Computed values

A defect pair of a C substitutional and a C interstitial defect in silicon (lowest-energy configuration for each charge state) was studied in DD-r²SCAN (remark: the spin is unsure), where its lowest principal value of the elastic dipole (positive if it expands the crystal) (charge 0) equals -9.2 eV, its middle principal value of the elastic dipole (positive if it expands the crystal) (charge 0) equals -9.2 eV and its highest principal value of the elastic dipole (positive if it expands the crystal) (charge 0) equals 6.0 eV.
A defect pair of a Li substitutional on Zn and a Sn substitutional on Ga in IGZO [No. 10] (ordered cations, ground-state configuration in each charge state) was studied in HSEsol (remark: the supercell may bias an open shell's anisotropy; not checked against measurements), where its lowest principal value of the elastic dipole (positive if it expands the crystal) (charge +1, Fermi level at the valence band top) equals 7.5 eV, its middle principal value of the elastic dipole (positive if it expands the crystal) (charge +1, Fermi level at the valence band top) equals 8.0 eV and its highest principal value of the elastic dipole (positive if it expands the crystal) (charge +1, Fermi level at the valence band top) equals 10.9 eV.
Within HSE06 hybrid DFT, a vacancy on the Si sublattice in beta-silicon nitride [No. 176] (lowest-energy configuration for each charge state) (remark: the supercell may bias an open shell's anisotropy; not checked against measurements) is found to have a lowest principal value of the elastic dipole (positive if it expands the crystal) (charge 0) of -10.4 eV, a middle principal value of the elastic dipole (positive if it expands the crystal) (charge 0) of 1.1 eV and a highest principal value of the elastic dipole (positive if it expands the crystal) (charge 0) of 2.4 eV.
A defect pair of a B substitutional on Al and a Li substitutional on Al in aluminum nitride (lowest-energy configuration for each charge state) was studied in r2SCAN meta-GGA (remark: not checked against measurements), where its lowest principal value of the elastic dipole (positive if it expands the crystal) (charge 0) equals -11.2 eV, its middle principal value of the elastic dipole (positive if it expands the crystal) (charge 0) equals -7.9 eV and its highest principal value of the elastic dipole (positive if it expands the crystal) (charge 0) equals -4.7 eV.
Within r2SCAN meta-GGA, a Co interstitial defect in 4H-silicon carbide (minimum-energy geometry along the jump path) (remark: the supercell may bias an open shell's anisotropy; not checked against measurements) is found to have a lowest principal value of the elastic dipole (positive if it expands the crystal) (charge 0) of 11.8 eV, a middle principal value of the elastic dipole (positive if it expands the crystal) (charge 0) of 12.0 eV and a highest principal value of the elastic dipole (positive if it expands the crystal) (charge 0) of 13.5 eV.
Within r2SCAN meta-GGA, a F substitutional on O in sinoite (disilicon dinitride oxide) (lowest-energy configuration for each charge state) (remark: not checked against measurements) is found to have a lowest principal value of the elastic dipole (positive if it expands the crystal) (charge +1, Fermi level at the valence band top) of -4.9 eV, a middle principal value of the elastic dipole (positive if it expands the crystal) (charge +1, Fermi level at the valence band top) of -0.6 eV and a highest principal value of the elastic dipole (positive if it expands the crystal) (charge +1, Fermi level at the valence band top) of 0.9 eV.
C on O's site next to interstitial H in monoclinic HfO2 [P21/c] (in its lowest form at each charge) was studied in r2SCAN meta-GGA (remark: not checked against measurements), where its lowest principal value of the elastic dipole (positive if it expands the crystal) (charge +3, Fermi level at the valence band top) equals -1.2 eV, its middle principal value of the elastic dipole (positive if it expands the crystal) (charge +3, Fermi level at the valence band top) equals 8.7 eV and its highest principal value of the elastic dipole (positive if it expands the crystal) (charge +3, Fermi level at the valence band top) equals 14.5 eV.
A Cl interstitial defect in alpha-alumina [No. 167] (minimum-energy geometry along the jump path) was studied in DFT (PBEsol) (remark: a rival form or path lies close; not checked against measurements), where its lowest principal value of the elastic dipole (positive if it expands the crystal) (charge +1, Fermi level at the valence band top) equals 20.8 eV, its middle principal value of the elastic dipole (positive if it expands the crystal) (charge +1, Fermi level at the valence band top) equals 35.1 eV and its highest principal value of the elastic dipole (positive if it expands the crystal) (charge +1, Fermi level at the valence band top) equals 39.9 eV.
Within HSE06 hybrid DFT, Ge on Zr's site next to interstitial O in monoclinic ZrO2 [P21/c] (in its lowest form at each charge) (remark: the supercell may bias an open shell's anisotropy; not checked against measurements) is found to have a lowest principal value of the elastic dipole (positive if it expands the crystal) (charge +1, Fermi level at the valence band top) of -4.7 eV, a middle principal value of the elastic dipole (positive if it expands the crystal) (charge +1, Fermi level at the valence band top) of 2.9 eV and a highest principal value of the elastic dipole (positive if it expands the crystal) (charge +1, Fermi level at the valence band top) of 13.3 eV.
Interstitial Al in alpha-quartz SiO2 [P3221] (in the lowest form on its migration path) was studied in r2SCAN meta-GGA (remark: a rival form or path lies close; not checked against measurements), where its lowest principal value of the elastic dipole (positive if it expands the crystal) (charge +3, Fermi level at the valence band top) equals -2.5 eV, its middle principal value of the elastic dipole (positive if it expands the crystal) (charge +3, Fermi level at the valence band top) equals -0.8 eV and its highest principal value of the elastic dipole (positive if it expands the crystal) (charge +3, Fermi level at the valence band top) equals 0.0 eV.
Al on La's site next to interstitial O in hexagonal La2O3 [P-3m1] (in its lowest form at each charge) was studied in DD-r²SCAN (remark: not checked against measurements), where its lowest principal value of the elastic dipole (positive if it expands the crystal) (charge -2, Fermi level at the valence band top) equals -2.6 eV, its middle principal value of the elastic dipole (positive if it expands the crystal) (charge -2, Fermi level at the valence band top) equals 0.7 eV and its highest principal value of the elastic dipole (positive if it expands the crystal) (charge -2, Fermi level at the valence band top) equals 5.0 eV.
A defect pair of a N substitutional on O and a H interstitial defect in rutile germanium dioxide (lowest-energy configuration for each charge state) was studied in HSE06 hybrid DFT (remark: the supercell may bias an open shell's anisotropy; not checked against measurements), where its lowest principal value of the elastic dipole (positive if it expands the crystal) (charge +1, Fermi level at the valence band top) equals 1.0 eV, its middle principal value of the elastic dipole (positive if it expands the crystal) (charge +1, Fermi level at the valence band top) equals 8.8 eV and its highest principal value of the elastic dipole (positive if it expands the crystal) (charge +1, Fermi level at the valence band top) equals 14.3 eV.
Within RPBE, Mg on Ti's site in alpha-Ti [P63/mmc] (remark: the same calculation in PBEsol missed its lab check) is found to have a lowest principal value of the elastic dipole (positive if it expands the crystal) of 1.6 eV, a middle principal value of the elastic dipole (positive if it expands the crystal) of 1.6 eV and a highest principal value of the elastic dipole (positive if it expands the crystal) of 2.7 eV.
A H interstitial defect in gallium arsenide (minimum-energy geometry along the jump path) was studied in r2SCAN meta-GGA (remark: this method missed its lab check), where its lowest principal value of the elastic dipole (positive if it expands the crystal) (charge -1, Fermi level at the valence band top) equals 0.6 eV, its middle principal value of the elastic dipole (positive if it expands the crystal) (charge -1, Fermi level at the valence band top) equals 1.8 eV and its highest principal value of the elastic dipole (positive if it expands the crystal) (charge -1, Fermi level at the valence band top) equals 1.8 eV.
An In substitutional on Si in α-molybdenum disilicide was studied in r2SCAN meta-GGA (remark: not checked against measurements), where its lowest principal value of the elastic dipole (positive if it expands the crystal) equals 9.3 eV, its middle principal value of the elastic dipole (positive if it expands the crystal) equals 9.3 eV and its highest principal value of the elastic dipole (positive if it expands the crystal) equals 19.5 eV.
An O interstitial defect in cubic boron nitride (minimum-energy geometry along the jump path) was studied in DFT (PBEsol) (remark: not checked against measurements), where its lowest principal value of the elastic dipole (positive if it expands the crystal) (charge 0) equals 15.0 eV, its middle principal value of the elastic dipole (positive if it expands the crystal) (charge 0) equals 15.0 eV and its highest principal value of the elastic dipole (positive if it expands the crystal) (charge 0) equals 42.9 eV.
A Li substitutional on Mg in magnesium oxide (lowest-energy configuration for each charge state) was studied in HSE06 hybrid DFT (remark: the supercell may bias an open shell's anisotropy; not checked against measurements), where its lowest principal value of the elastic dipole (positive if it expands the crystal) (charge 0) equals 0.1 eV, its middle principal value of the elastic dipole (positive if it expands the crystal) (charge 0) equals 0.1 eV and its highest principal value of the elastic dipole (positive if it expands the crystal) (charge 0) equals 0.9 eV.
Within DD-r²SCAN, an Y substitutional in carbon [No. 227] (lowest-energy configuration for each charge state) (remark: the spin is unsure) is found to have a lowest principal value of the elastic dipole (positive if it expands the crystal) (charge +1, Fermi level at the valence band top) of 36.7 eV, a middle principal value of the elastic dipole (positive if it expands the crystal) (charge +1, Fermi level at the valence band top) of 49.6 eV and a highest principal value of the elastic dipole (positive if it expands the crystal) (charge +1, Fermi level at the valence band top) of 63.1 eV.
A C interstitial defect in rhombohedral perovskite lanthanum aluminate (minimum-energy geometry along the jump path) was studied in r2SCAN meta-GGA (remark: rough, as the host's stress is far from linear; a rival form or path lies close; depends on the cell's size; not checked against measurements), where its lowest principal value of the elastic dipole (positive if it expands the crystal) (charge +4, Fermi level at the valence band top) equals 15.9 eV, its middle principal value of the elastic dipole (positive if it expands the crystal) (charge +4, Fermi level at the valence band top) equals 24.6 eV and its highest principal value of the elastic dipole (positive if it expands the crystal) (charge +4, Fermi level at the valence band top) equals 42.3 eV.
F on O's site next to a vacancy of O in HfZrO4 [Pc] (an ordered alloy, in its lowest form at each charge) was studied in r2SCAN meta-GGA (remark: not checked against measurements), where its lowest principal value of the elastic dipole (positive if it expands the crystal) (charge -3, Fermi level at the valence band top) equals -4.1 eV, its middle principal value of the elastic dipole (positive if it expands the crystal) (charge -3, Fermi level at the valence band top) equals 14.9 eV and its highest principal value of the elastic dipole (positive if it expands the crystal) (charge -3, Fermi level at the valence band top) equals 21.3 eV.
Within HSE06 hybrid DFT, a Zr substitutional in germanium (lowest-energy configuration for each charge state) is found to have a lowest principal value of the elastic dipole (positive if it expands the crystal) (charge 0) of -7.5 eV, a middle principal value of the elastic dipole (positive if it expands the crystal) (charge 0) of 7.5 eV and a highest principal value of the elastic dipole (positive if it expands the crystal) (charge 0) of 7.5 eV.
Within RPBE, a Pt substitutional on Ti in C54 titanium disilicide [No. 70] (remark: not checked against measurements) is found to have a lowest principal value of the elastic dipole (positive if it expands the crystal) of -3.0 eV, a middle principal value of the elastic dipole (positive if it expands the crystal) of -2.2 eV and a highest principal value of the elastic dipole (positive if it expands the crystal) of 1.8 eV.
Within HSE06 hybrid DFT, O on N's site next to interstitial H in wurtzite GaN [P63mc] (in its lowest form at each charge) (remark: not checked against measurements) is found to have a lowest principal value of the elastic dipole (positive if it expands the crystal) (charge 0) of 2.6 eV, a middle principal value of the elastic dipole (positive if it expands the crystal) (charge 0) of 5.0 eV and a highest principal value of the elastic dipole (positive if it expands the crystal) (charge 0) of 6.5 eV.
Within DFT (PBEsol), a defect pair of a Zr substitutional on In and a vacancy on the In sublattice in c-indium oxide (minimum-energy geometry along the jump path) (remark: a rival form or path lies close; not checked against measurements) is found to have a lowest principal value of the elastic dipole (positive if it expands the crystal) (charge -2, Fermi level at the valence band top) of 1.7 eV, a middle principal value of the elastic dipole (positive if it expands the crystal) (charge -2, Fermi level at the valence band top) of 2.8 eV and a highest principal value of the elastic dipole (positive if it expands the crystal) (charge -2, Fermi level at the valence band top) of 6.9 eV.